Cr8NiZn (P4mm, no. 99)
functional: PBE
density: 7.45 g/cm³
energy above competing phases: 92 meV/atom
cohesive energy: 3.84 eV/atom
states at Fermi level: 0.43 per eV per atom

NaOH (Pnma)
functional: PBE
net moment: 0.00 μB/atom

K2N4TaTc (P21, no. 4)
functional: HSE06
band gap by HSE06: 0.69 eV

B2BaH2O3 (P31m, no. 157)
functional: PBE
volume: 10.2 Å³/atom

BeCl4Mg (I-4, no. 82)
functional: PBE
volume: 27.2 Å³/atom

I4Nb3Se2 (Cc, no. 9)
functional: r2SCAN+rVV10
energy of formation: -0.73 eV/atom

AuBiK2 (Cmcm, no. 63)
functional: r2SCAN+rVV10
volume: 34.4 Å³/atom

iron vanadate-II
functional: r2SCAN
density: 3.99 g/cm³
cohesive energy: 5.60 eV/atom
experimental value: FeVO4 (phase not stated): density = 3.65 g/cm³ (crystalline phase)

Al2BeSb2Te (Imm2, no. 44)
functional: HSEsol
calculated least direct gap: 1.86 eV
density: 4.54 g/cm³
energy above competing phases: 47 meV/atom

K2W3Mo3Se6 (P31m)
functional: r2SCAN+rVV10
energy of formation: -0.69 eV/atom

SrLaCuO4 (I4mm)
functional: PBE
largest atomic moment: 0.46 μB
magnetisation: 0.00 T
size of the spin polarisation at Fermi level: 0.0 %
lead of parallel spins over the best other order: -27 meV per magnetic atom

FeMnO3 (P1, no. 1)
functional: r2SCAN
volume: 10.0 Å³/atom